Simulation summary

TiCuAl₄ (Cmmm), neutral antisite Al on the Cu sublattice (Al_Cu), 24-atom supercell by PBE => density of states within about 0.4 eV of the Fermi level 0.520 states/eV per atom
(110)-oriented HfZrNbN₃ surface (I4mm), 6.7 Å thick layer by PBEsol => work function 2.57 eV
ReNCl₄ (I4), neutral missing Cl atom (v_Cl), 24-atom supercell by rev-vdW-DF2 => mean outward shift of the defect site's first shell of neighbours 0.323 Å, largest shift of a host atom 0.339 Å
VTaC₂ (P4/mmm) by r2SCAN+SOC => volume 10.2 Å³/atom
rock-salt ZrN (Fm3̄m), neutral interstitial B (Bᵢ), 32-atom supercell by TPSS => density of states within about 0.4 eV of the Fermi level 0.288 states/eV per atom
Fe3N (P6322), C substituting for N, 25% C by PBEsol => density of states within about 0.4 eV of the Fermi level 0.909 states/eV per atom, spin polarisation near the Fermi level -32.24 %, net spin moment of the cell 22.83 μB, largest spin moment on one atom 1.933 μB
Ac, slab cut parallel to the (110) plane, thickness of about 10 Å, with substitution of the outermost Ac by Pb by r²SCAN (remark: doubtful) => density of states within about 0.2 eV of the Fermi level 1.086 states/eV per atom
GeSiC (C2/m) by LDA => density of states within about 0.2 eV of the Fermi level 0.068 states/eV per atom
MnBi₂Te₄ (R3̄m), neutral missing Mn atom (v_Mn), referenced to the elemental phases, 28 atoms per supercell, biaxial ε∥ = +3% in (0001) by PET-OMat-S (machine-learned potential) (remark: doubtful: it includes the strain energy of another functional's geometry) => formation energy 0.08 eV
Rh₂Co₂NiPtAl₆ (Imm2) by LDA => net magnetic moment 0.07 μB/atom
ordered Sn₀.₃₇₅Si₀.₃₇₅Ge₀.₂₅ (Cm) by PBEsol => calculated band gap 0.00 eV
3R-CuInO₂ by HSE06 => calculated widest gap near the Fermi level 1.530 eV, calculated gap between filled and empty levels 1.530 eV